Simulation summary

| Crystal | Symmetry | System | Functional | Remark | Result |
|---|---|---|---|---|---|
| freestanding (100)-oriented antipolar Pbca HfO2 thin film with a thickness of 7 cation layers | - | indices defined for lattice constants 10.0, 5.2, 5.0 Å, nothing adsorbed | r2SCAN+rVV10 | not checked against measurements | specific surface energy (mean of both faces) 2.46 J/m2; energy with respect to the bulk monoclinic (P21/c) phase 599.9 meV per cation; E(parent bulk) − E(monoclinic P21/c bulk) 24.0 meV per cation; absolute vacuum-level difference between the two surfaces 0.21 eV |
| isolated slab with 5 metal-atom layers built from bulk non-polar Pbcn ZrO2 in the (111) orientation | - | indices for (a, b, c) = (5.0, 5.6, 5.2) Å, 2 H2O(ads) per 48 Å² on each side | r2SCAN+rVV10 | this method missed its lab check; the Pbcn crystal isn't quite a minimum; it may have no barrier to the lower form; only metastable | specific surface energy (mean of both faces, relative to the crystal and free H2O at 0 K) 0.35 J/m2; [E(slab + n H2O) − E(bare slab) − n E(H2O)]/n -1.778 eV |
| a free-standing (0001) film of 6 cation layers cut from α (corundum, R-3c) Al2O3 | - | indexed on a 4.8 × 4.8 × 13.0 Å cell, bare | PBEsol on r2SCAN+rVV10 geometries | not checked against measurements | specific surface energy (mean of both faces) 1.85 J/m2; energy relative to the bulk α (corundum, R-3c) phase 376.8 meV per cation; absolute vacuum-level difference between the two surfaces 0.01 eV |
| a free-standing (100) film of 6 cation layers cut from antipolar orthorhombic (Pbca) Hf0.5Zr0.5O2 | - | indexed on a 10.0 × 5.2 × 5.1 Å cell, Hf and Zr in alternate planes, with 1 × (O replaced by NH) on each face per 27 Å² cell | r2SCAN+rVV10 | not checked against measurements | specific surface energy (mean of both faces, relative to the crystal and free NH3 and H2O at 0 K) 2.95 J/m2; E_rel w.r.t. bulk monoclinic P21/c, NH3(g) and H2O(g) at 0 K 835.4 meV per cation; E(parent bulk) − E(monoclinic P21/c bulk) 21.6 meV per cation; substitution energy relative to the clean slab, per O replaced by NH, with NH3 as reactant and H2O as by-product (negative if exothermic) 1.184 eV |
| RhSi | Pnma | (111) slab, outer planes as cut: Rh/Rh/Si/Rh at depths of 0.0/0.2/1.1/1.2 Å, axes: 5.6 × 3.1 × 6.4 Å | RPBE//rev-vdW-DF2 | not checked against measurements | specific surface energy (at mid-range chemical potentials) 1.71 J/m2 |
| CuAl | C2/m | (110) surface, outer planes as cut: Cu/Al/Cu/Al at depths of 0.0/0.2/0.6/1.0 Å, axes: 12.1 × 4.1 × 6.9 Å | RPBE//rev-vdW-DF2 | not checked against measurements | specific surface energy (at mid-range chemical potentials) 1.36 J/m2 |
| NiSi2 | - | (111) slab, C1 (fluorite) structure, non-reconstructed, terrace cut after a full Si/Ni/Si trilayer | r2SCAN+rVV10 on rescaled PBEsol geometries | not checked against measurements | specific surface energy 1.36 J/m2 |
| Cu | Fm-3m | (5 3 -1) face, unreconstructed (110) vicinal | PBEsol | not checked against measurements | specific surface energy 1.95 J/m2 |
| Ni2Al3 | P-3m1 | (0001) slab, outer planes as cut: Ni/Al/Al/Ni at depths of 0.0/1.0/2.4/3.5 Å, axes: 4.0 × 4.0 × 4.9 Å | RPBE//rev-vdW-DF2 | not checked against measurements | specific surface energy (at mid-range chemical potentials) 2.68 J/m2 |
| free-standing (110) film of 14 cation layers cut from zinc blende (F-43m) ZnO | - | indices defined for lattice constants 4.5, 4.5, 4.5 Å, nothing adsorbed | r2SCAN+rVV10 | not checked against measurements | specific surface energy (mean of both faces) 1.34 J/m2; E_rel (ref. bulk WZ, P63mc) 191.5 meV per cation; energy of the crystal that it was cut from relative to the bulk wurtzite (P63mc) phase 17.1 meV per cation; absolute vacuum-level difference between the two surfaces 0.00 eV |
| Mo3Al | Pm-3n | (211) slab, outer planes as cut: Mo2/Mo2/Al2Mo2/Mo2 at depths of 0.0/1.0/1.5/2.0 Å | rev-vdW-DF2 | not checked against measurements | specific surface energy (at mid-range chemical potentials) 3.47 J/m2; specific surface energy (Al-poor limit) 3.42 J/m2; specific surface energy (Al-rich limit) 3.52 J/m2 |
| a free-standing (101) film of 4 cation layers cut from anatase (I41/amd) TiO2 | - | 2×1 cell, with 1 H2O taken up on each face per 39 Å² cell | LDA on r2SCAN+rVV10 geometries | the same calculation in r2SCAN+rVV10 missed its lab check | specific surface energy (mean of both faces, relative to the crystal and free H2O at 0 K) 0.31 J/m2; [E(slab + n H2O) − E(bare slab) − n E(H2O)]/n -1.142 eV |